DFT results

formula & symmetry & case & theory & remark & specific surface energy [J m⁻²] \\
\hline
Ba$_4$Pd$_5$P$_3$(001) slab & P1 & - & r2SCAN & - & 0.68 \\
Li$_3$Pt$_2$(01$\bar{1}$2) slab & R$\bar{3}$m & - & PBE & - & 0.77 \\
LaPtGe(021) slab & Pmmn & - & r2SCAN & - & 0.90 \\
Sr$_2$Rh$_3$Ge(0001) slab & R$\bar{3}$m & - & r2SCAN & - & 0.96 \\
ThRu2 & Fd-3m & (100) surface, another cut & PBE & - & 1.91 \\
TaON & P213 & (210) surface & r2SCAN & perhaps lowered by a distortion & 0.98 \\
Ba$_2$Pd$_2$P$_2$H(100) slab & P2$_1$ & - & r2SCAN & - & 0.49 \\
BaLaPr$_2$Ni$_4$(001) slab & P2$_1$/m & spin-unpolarized & r2SCAN & - & 0.28 \\